Computed values

We ran r²SCAN+rVV10 on monoclinic C16H14F3N5O [P21, no. 4] and found that its N 2p electron count per atom (filled states) is 3.5, its occupied N 2p band center relative to the valence band maximum is -3.89 eV, its F 2p electron count per atom (filled states) is 5.3 and its occupied F 2p band center relative to the valence band maximum is -5.82 eV. When monoclinic Au3O2(CO3)2 [P21/c, no. 14] is calculated with HSE06, the largest absolute integrated magnetization in any Au atomic sphere is 0.26 μB. When tetragonal LiScPd2 [P4/mmm, no. 123] is calculated with r2SCAN, the volume-normalized absorption cross section of a small nanosphere in water (400–700 nm) is 24 μm²/μm³ and the volume-normalized absorption cross section of a small nanosphere in water (700–1350 nm) is 6.5 μm²/μm³. We ran r2SCAN on ScNi4Ga [Cmmm] and found that its real dielectric function ε_1(633 nm) is -7.3 and its Im(ε) at 633 nm is 20. We ran r²SCAN+U shifted to the HSE06 gap on rhombohedral NiZrF6 [R-3, no. 148] and found that its long-wavelength refractive index is 1.50, its high-frequency relative permittivity is 2.26, its RI at 589 nm is 1.52, its optical anisotropy Δn in the long-wavelength limit is 0.004, its Δn at 589 nm is 0.004 and its Abbe number V_d is 64. We ran r2SCAN on the 99Ru Mössbauer spectrum of MgRuSi2 [Cmcm] and found that its Ru isomer shift δ (vs. Ru metal) is -0.28 mm/s, its Ru quadrupole coupling constant is 0.75 mm/s, its V_zz at the Ru nucleus is 9.63 ×10²¹ V/m² and its Ru quadrupolar asymmetry parameter η_Q is 0.09. We ran r2SCAN on Mg4AgIn5 [P4/mmm] and found that its lightness in the CIE L*a*b* color space is 93, its a* coordinate in CIELAB color space is -1, its CIELAB yellow-blue coordinate b* is 1 and its C* is 2. We ran r2SCAN on orthorhombic Mg5Sn2Ge2 [Cmce, no. 64] and found that its Sn 5s projected DOS at the Fermi level (states/eV per Sn atom) is 0.051, its Sn 5p projected DOS at the Fermi level (states/eV per Sn atom) is 0.40, its Ge 4s projected DOS at the Fermi level (states/eV per Ge atom) is 0.007 and its Ge 4p projected DOS at the Fermi level (states/eV per Ge atom) is 0.16. We ran r2SCAN on tetragonal Y2Cu3ZnGa4 [P-4m2, no. 115] and found that its Y 4d electron count per atom (filled states) is 2.1, its DOS-weighted average of E − E_F over occupied Y 4d states is -2.30 eV, its Cu 3d electron count per atom (filled states) is 9.7, its DOS-weighted average of E − E_F over occupied Cu 3d states is -3.45 eV, its Zn 3d electron count per atom (filled states) is 9.9 and its DOS-weighted average of E − E_F over occupied Zn 3d states is -7.52 eV. We ran r2SCAN on Ag3SBr [Cmcm] and found that its electron mass parallel to the a-axis is 0.15 m_e, its electron effective mass along [001] is 0.20 m_e and its electron effective mass m_e* along the b direction is 0.29 m_e. When the 121Sb Mössbauer effect in tetragonal Ba7AgSb2O2 [I4/mmm, no. 139] is calculated with r²SCAN+rVV10, the Sb isomer shift δ (vs. InSb) is 1.21 mm/s, the Sb quadrupole coupling constant is 2.48 mm/s, the V_zz at the Sb nucleus is -5.65 ×10²¹ V/m² and the Sb quadrupolar asymmetry parameter η_Q is 0.07. We ran r2SCAN on monoclinic Sc2Ta [C2/m, no. 12] and found that its Bader volume averaged over Sc sites is 15.1 Å3 and its Bader volume averaged over Ta sites is 35.0 Å3.